formula  symmetry  system  functional  result
Hf2Ge0.75Si0.25  I4/mcm  random alloy  r2SCAN  mean Hf–Ge NN distance 2.82 Å; mean Hf–Si NN distance 2.80 Å; average first-neighbour Ge–Ge interatomic distance 2.65 Å; mean Ge–Si NN distance 2.61 Å; average first-neighbour Si–Si interatomic distance 2.55 Å
GdV0.75Fe0.25O3  Pnma  random alloy  r2SCAN+U  mean V–O NN distance 2.02 Å; mean Fe–O NN distance 2.03 Å
CuGa0.25Al0.75Se2  I-42d  disordered solid solution  r2SCAN  mean Al–Se NN distance 2.41 Å; mean Ga–Se NN distance 2.43 Å
GdAl0.5V0.5O3  Pnma  disordered solid solution  r2SCAN+U  mean V–O NN distance 2.00 Å; mean Al–O NN distance 1.93 Å
Ti0.25Fe0.75Pt3  Pm-3m  disordered solid solution  r2SCAN  mean Fe–Pt NN distance 2.75 Å; mean Ti–Pt NN distance 2.75 Å
Sc2GeSiO7  C2/m  disordered solid solution  r2SCAN  mean Ge–O NN distance 1.74 Å; mean Si–O NN distance 1.63 Å
ZnSiP0.219As1.781  I-42d  disordered solid solution  r2SCAN  mean Zn–As NN distance 2.45 Å; mean Zn–P NN distance 2.38 Å; mean Si–As NN distance 2.36 Å; mean Si–P NN distance 2.28 Å
Nb3SiGa  P4/mbm  disordered solid solution  r2SCAN  mean Nb–Si NN distance 2.66 Å; mean Nb–Ga NN distance 2.70 Å; average first-neighbour Si–Si interatomic distance 2.42 Å; mean Si–Ga NN distance 2.44 Å; average first-neighbour Ga–Ga interatomic distance 2.44 Å
W0.25Mo0.75  Im-3m  random alloy  r2SCAN  average first-neighbour W–W interatomic distance 2.74 Å; mean W–Mo NN distance 2.73 Å; average first-neighbour Mo–Mo interatomic distance 2.73 Å
Ni3Si0.5Sn0.5  Pm-3m  disordered solid solution  r2SCAN  mean Ni–Si NN distance 2.48 Å; mean Ni–Sn NN distance 2.59 Å
Zn0.5Cd0.5GeAs2  I-42d  disordered solid solution  r2SCAN+rVV10  mean Cd–As NN distance 2.61 Å; mean Zn–As NN distance 2.46 Å
Ba2.7Sr0.3V2O8  R-3m  disordered solid solution  r2SCAN  mean Sr–O NN distance 2.77 Å; mean Ba–O NN distance 2.85 Å
BaNb0.25Mo0.75O3  P4/mmm  disordered solid solution  r2SCAN+U  mean Mo–O NN distance 2.07 Å; mean Nb–O NN distance 2.00 Å
Ni0.5Pd0.5Si  Pnma  random alloy  r2SCAN  average first-neighbour Ni–Ni interatomic distance 2.77 Å; mean Ni–Pd NN distance 2.79 Å; mean Ni–Si NN distance 2.39 Å; average first-neighbour Pd–Pd interatomic distance 2.82 Å; mean Pd–Si NN distance 2.48 Å
Ti0.143Pt0.857Se2  P-3m1  disordered solid solution  r2SCAN+rVV10  mean Pt–Se NN distance 2.51 Å; mean Ti–Se NN distance 2.58 Å
Mg0.886Cd0.114Se  P63mc  disordered solid solution  r2SCAN+rVV10  mean Cd–Se NN distance 2.64 Å; mean Mg–Se NN distance 2.57 Å
Sr2.238Ca0.762SnO  Pm-3m  random alloy  r2SCAN+rVV10  mean Sr–O NN distance 2.55 Å; mean Ca–O NN distance 2.44 Å
In2SiGeO7  C2/m  disordered solid solution  r2SCAN  mean Si–O NN distance 1.63 Å; mean Ge–O NN distance 1.74 Å
Ni0.75Cr0.25B  Cmcm  disordered solid solution  r2SCAN  mean Cr–B NN distance 2.15 Å; mean Ni–B NN distance 2.16 Å
Ir0.5Al3.5C3  R-3m  disordered solid solution  r2SCAN  mean Al–C NN distance 2.06 Å; mean Ir–C NN distance 2.21 Å
Pt0.254Ni0.746  Fm-3m  disordered solid solution  r2SCAN  average first-neighbour Ni–Ni interatomic distance 2.54 Å; mean Ni–Pt NN distance 2.58 Å; average first-neighbour Pt–Pt interatomic distance 2.68 Å
Gd0.75La1.25O3  P-3m1  disordered solid solution  r2SCAN  mean La–O NN distance 2.52 Å; mean Gd–O NN distance 2.45 Å
AgAlSe0.75S1.25  I-42d  disordered solid solution  r2SCAN  mean Ag–S NN distance 2.57 Å; mean Ag–Se NN distance 2.67 Å; mean Al–S NN distance 2.27 Å; mean Al–Se NN distance 2.38 Å
Rh0.25Sb1.75Te3  R-3m  disordered solid solution  r2SCAN+rVV10  mean Sb–Te NN distance 3.08 Å; mean Rh–Te NN distance 2.71 Å